DFT results

TiPtAg [P2/m]; EAM (force field) (remark: doubtful: the cell and its end members may not have kept one structure); E<sub>mix</sub> (ref. Pt<sub>2</sub>Ag and Ti<sub>2</sub>Ag, both Cmmm) 28.21 meV/atom